1. SnGe4 (R3m): HISS calculated energy gap 0.00 eV
2. CdTiTeO6 (P312): HSE06+BSE E_b^exc of the direct-exciton ground state 0.851 eV, first bright exciton energy E_X 3.495 eV, refractive index n at 589 nm with electron-hole interaction 2.203
3. AgBC4P2N2 (Cmm2): r2SCAN+D3(BJ) (remark: doubtful) CBM effective mass 2.84 m0
4. Hf3FeRh2 (P4/mmm): LDA (remark: doubtful: it includes the strain energy of another functional's geometry) formation energy -0.67 eV atom⁻¹
5. LuSbO4 (I4_1/a): r2SCAN+D3(BJ)-ATM atomic volume 12.0 A^3/atom
6. MgHgZn2Te4 (I-4): DD-r2SCANH calculated minimum direct band gap 1.920 eV
7. PtSeBr2 (P2_1/m): TPSS calculated energy gap 1.24 eV
8. chalcopyrite ZnSiN2, at 10 GPa: G0W0+BSE refractive index n at 589 nm with electron-hole interaction 2.264; vs measured: ZnSiN2 (Pna21): refractive index = 2.179 (film, at 676.4 nm, in the basal plane, TE min guided mode, assumed to be n_x)
9. KSnBr3 (R3c): r2SCAN formation energy -1.40 eV atom⁻¹
10. RhClI2 (C2/m): optB88-vdW hole conductivity effective mass (directional harmonic mean) 1.723 m0, G_Hill 9.18 GPa, aggregate Young's modulus Y (VRH) 23.97 GPa, ν_VRH 0.306
11. MgSn3S2Se2 (R3m): r2SCAN volumetric mass density 5.084 g/cm³, average nearest-neighbor distance ⟨d_NN⟩ 2.810 Å, a 4.081 Å, lattice constant c 40.94 Å, ⟨d_NN⟩ (Sn site, 6-fold coordination) 2.965 Å
12. LiNbPtHg (F-43m): PET-OMat-S (machine-learned potential) G_Hill 43.36 GPa, aggregate Young's modulus Y (VRH) 118.0 GPa, elastic stiffness c11 164.0 GPa, elastic stiffness c12 129.0 GPa, elastic stiffness c44 78.29 GPa, ν_VRH 0.360
13. LuSc2AlO6 (R3): r2SCAN+D3(BJ)-ATM atomic volume 11.2 A^3/atom
14. Ta4Nb2C3 (P31m): PBEsol (remark: without LO-TO splitting) highest phonon wavenumber at q = 0 (without LO–TO splitting) 676 cm^-1
15. SrPbCdO2Cl2 (Cm): r2SCAN frequency of the lowest Γ-point optical mode (negative values denote imaginary frequencies) 60.95 cm^-1, relative permittivity ε_r (electronic contribution, averaged over directions) 3.875, long-wavelength refractive index n_∞ averaged over polarisation directions 1.968
16. Cd4SSe3 (Pmmm): r2SCAN formation energy -0.67 eV atom⁻¹
17. HfO2 (Pca2_1), -1% equibiaxial strain in (100): r2SCAN (remark: without LO-TO splitting) highest phonon wavenumber at q = 0 (without LO–TO splitting) 753 cm^-1; vs measured: unstrained HfO2 (monoclinic, P21/c): highest zone-centre phonon = 774 cm⁻¹ (highest Raman-active mode, Raman spectroscopy)
18. LiH3SO (C2/m): rVV10 (remark: doubtful: the cell and its end members may not have kept one structure) energy relative to the composition-weighted average of LiH3O2 and LiH3S2 in their C2/m forms 70.79 meV/atom
19. CdHg3SeTe3 (Amm2): LDA (remark: without LO-TO splitting) highest phonon wavenumber at q = 0 (without LO–TO splitting) 166 cm^-1
20. alpha-Li2O, +2.4% equibiaxial strain in (110): r2SCAN-L E_strained − E_unstrained 6.183 meV/atom
21. Ta5V (Cmmm): MS-PBEl DOS within ~0.2 eV of E_F 1.448 states/eV per atom
22. LuInGa (P-6m2): PBEsol DOS within ~0.2 eV of E_F 0.390 states/eV per atom, average band velocity magnitude at E_F 6.506 10⁵ m/s, G_Hill 36.75 GPa, aggregate Young's modulus Y (VRH) 94.65 GPa, ν_VRH 0.288, aggregate compressional wave velocity V_P 3.606 km/s
23. YCoC2 (Amm2): PBEsol DOS within ~0.2 eV of E_F 0.398 states/eV per atom, average band velocity magnitude at E_F 2.337 10⁵ m/s, direction-averaged ω_p 2.266 eV, direction-averaged resistivity scaling figure of merit (ρ_0λ) 24.79 10⁻¹⁶ Ω m²
24. AcSCl (F-43m), biaxially strained by +1% in the (111) plane, cell otherwise fixed: HSE12 frequency of the lowest Γ-point optical mode (negative values denote imaginary frequencies) 144.3 cm^-1
25. Zr3Zn2In (P4/mmm): MACE-MPA-0 (machine-learned potential) K_0 94 GPa
26. HfPt2Ga (P6_3/mmc), +0.75% equibiaxial strain in (11-20): SCAN+rVV10 atomic volume 16.5 A^3/atom
27. P2Te2O7 (C2/m): HSE06 atomic volume 16.6 A^3/atom
28. CdZn4Te5 (P3m1): MACE-MPA-0 (machine-learned potential) (remark: without LO-TO splitting) highest phonon wavenumber at q = 0 (without LO–TO splitting) 182 cm^-1
29. CaLaSi2 (Amm2): BLYP atomic volume 25.9 A^3/atom
30. SrGa3Al (I4mm): r2SCAN DOS within ~0.2 eV of E_F 0.201 states/eV per atom, direction-averaged ω_p 4.688 eV, in-plane Drude plasma frequency 5.415 eV, free-carrier plasma energy in the c direction 2.700 eV, direction-averaged resistivity scaling figure of merit (ρ_0λ) 22.63 10⁻¹⁶ Ω m², basal-plane ρλ 17.40 10⁻¹⁶ Ω m²
31. Mg2Ga3AlO8 (R3m), -0.75% biaxial strain in the (0001) plane: PET-OMAD-S (machine-learned potential) atomic volume 10.0 A^3/atom
32. LiHfCu4 (F-43m): BLYP formation energy -0.14 eV atom⁻¹